Calculated properties

At the r2SCAN level, monolayer NbOCl2 (NbOI2 type) (biaxial strain ε = -2%, relaxation started from a polar configuration) (remark: not checked against measurements) shows a 2D stress component parallel to the metal–oxygen chains, tensile positive of -2.62 N/m and a 2-dimensional stress along the halogen-bridged axis, positive when tensile of -1.63 N/m.